Simulation summary

Calculations on tetragonal Cs<sub>5</sub>AuO<sub>2</sub>S (P4/mmm, No. 123) with DFT (PBEsol) yield an electron effective mass of 0.95 m_e.
Calculations on triclinic C<sub>10</sub>H<sub>8</sub>Br<sub>2</sub>F<sub>2</sub>N<sub>2</sub>Pd (P-1, No. 2) with HSEsol (remark: doubtful) yield an electron effective mass of 1.85 m_e.
Calculations on rhombohedral Mg<sub>2</sub>YSbO<sub>6</sub> (R3, No. 146) (+3.6% shear strain between [0001] and [1-100]) with DFT (PBEsol) yield an electron effective mass of 0.43 m_e.
With GLLB-SC, we obtain for beta-quartz germanium dioxide an electron effective mass of 0.42 m_e.
Calculations on orthorhombic C<sub>2</sub>HCl<sub>5</sub> (Pnma, No. 62) (+1.6% uniaxial strain along [001]) with HSE06+D3(BJ) yield an electron effective mass of 1.80 m_e.
Calculations on orthorhombic AlO (aluminum monoxide) (Imm2, No. 44) (-1% biaxial strain in the (010) plane) with r2SCAN meta-GGA (remark: doubtful) yield an electron effective mass of 0.68 m_e.
Calculations on thortveitite-type magnesium pyroarsenate (-1% uniaxial strain along [010]) with HSE06 hybrid DFT yield an electron effective mass of 0.41 m_e.
Calculations on GeC (P3m1) (at 2 GPa) with HISS yield an electron effective mass of 0.46 m_e.
With DFT (PBEsol), we obtain for trigonal ordered Cd<sub>0.125</sub>Mg<sub>0.875</sub>S<sub>0.75</sub>Se<sub>0.25</sub> (P3m1, No. 156) (+3% biaxial strain in the (0001) plane) an electron effective mass of 0.24 m_e.
With DFT (PBEsol), we obtain for monoclinic TlAgCdS<sub>2</sub> (P2/c, No. 13) (on the lattice of KAgCdS2) an electron effective mass of 0.39 m_e.
With HSE06+D3(BJ), we obtain for triclinic C<sub>16</sub>H<sub>30</sub>Si<sub>2</sub> (P-1, No. 2) (at 2 GPa) (remark: doubtful) an electron effective mass of 3.51 m_e.
With r²SCAN+D4, we obtain for C7H4F2Se (P21/m) (remark: doubtful) an electron effective mass of 1.69 m_e.
With DFT (PBEsol), we obtain for orthorhombic ordered Zn<sub>0.75</sub>Hg<sub>0.25</sub>S<sub>0.75</sub>Te<sub>0.125</sub>Se<sub>0.125</sub> (Imm2, No. 44) (-0.8% biaxial strain in the (001) plane) an electron effective mass of 0.09 m_e.
Calculations on monoclinic C<sub>10</sub>H<sub>8</sub>N<sub>6</sub> (P2<sub>1</sub>, No. 4) (at 1 GPa) with HISS yield an electron effective mass of 3.25 m_e.
Calculations on 3R-LaCuO<sub>2</sub> with r2SCAN meta-GGA yield an electron effective mass of 0.74 m_e.
Calculations on monoclinic C<sub>10</sub>H<sub>8</sub>BrP<sub>3</sub>O<sub>2</sub> (P2<sub>1</sub>/m, No. 11) with HSE06+D3(BJ) yield an electron effective mass of 2.14 m_e.
With HSE06 hybrid DFT, we obtain for monoclinic CaFeCl<sub>5</sub> (C2/c, No. 15) (remark: not the ground state; doubtful) an electron effective mass of 1.00 m_e.
Calculations on CAsF₅N₂OTe₂ (P2₁/c) with r²SCAN+rVV10 yield an electron effective mass of 2.25 m_e.
With HSE06 hybrid DFT, we obtain for Rb3NbSeTe3 (R3m) an electron effective mass of 0.98 m_e.
Calculations on wurtzite cadmium sulfide (+0.5% uniaxial strain along [1-100]) with PBEsol+D3(BJ) yield an electron effective mass of 0.11 m_e. Experiment gives unstrained CdS (hexagonal, P63mc) an electron mass of 0.21 m_e.
Calculations on CSe2 (P42/mnm) with r²SCAN+D3(BJ) (remark: doubtful) yield an electron effective mass of 1.13 m_e.
With r2SCAN meta-GGA, we obtain for tetragonal ordered NaZnSb<sub>0.5</sub>As<sub>0.5</sub> (P-4m2, No. 115) (remark: doubtful: the gap is so narrow that the bands may be inverted) an electron effective mass of 0.03 m_e.
Calculations on trigonal CaBAsO<sub>5</sub> (P3<sub>1</sub>21, No. 152) with mTASK yield an electron effective mass of 0.70 m_e.
Calculations on tetragonal bismuth ferrite (-1.5% uniaxial strain along [100]) with r²SCAN+rVV10 yield an electron effective mass of 1.65 m_e.
Calculations on rhombohedral Cd<sub>2</sub>Zn<sub>5</sub>S<sub>4</sub>Se<sub>3</sub> (R3m, No. 160) with r2SCAN meta-GGA yield an electron effective mass of 0.15 m_e.
With DFT-LDA, we obtain for tetragonal CTe<sub>2</sub> (carbon ditelluride) (P4<sub>2</sub>/mnm, No. 136) (remark: doubtful) an electron effective mass of 0.50 m_e.
With DFT (PBEsol), we obtain for Cd2ZnWO6 (P21/c) an electron effective mass of 0.69 m_e.
Calculations on monoclinic ordered K<sub>1.5</sub>Na<sub>0.5</sub>AuSb (Pm, No. 6) with DFT (PBEsol) yield an electron effective mass of 0.27 m_e.
Calculations on tetragonal ordered Ga<sub>0.2</sub>Al<sub>0.8</sub>Sb (I-4m2, No. 119) with r2SCAN meta-GGA yield an electron effective mass of 0.17 m_e.
With r2SCAN meta-GGA, we obtain for cubic ordered PbHf<sub>0.5</sub>Zr<sub>0.5</sub>O<sub>3</sub> (Fm-3m, No. 225) (on the lattice of Pb2HfTiO6) an electron effective mass of 0.27 m_e.
With DFT-LDA, we obtain for rhombohedral ordered Ba<sub>0.5</sub>Sr<sub>0.5</sub>TiO<sub>3</sub> (R3m, No. 160) an electron effective mass of 0.75 m_e.
Calculations on CsMg3CdP3 (Pmm2) with r2SCAN meta-GGA yield an electron effective mass of 0.36 m_e.